Computed values

MoN$_{2}$Ti (Pmm2)
functional: DFT-PBEsol
Debye temperature derived from elastic moduli: 894.2 K